First-principles data

Ta3Sb4 in C2/m, no. 12
functional: r2SCAN+rVV10
mass density: 11.20 g/cm^3
ΔE vs. competing phases: 27 meV/atom
cohesive energy of the solid: 5.36 eV/atom
density of states at the Fermi energy: 0.23 per eV per atom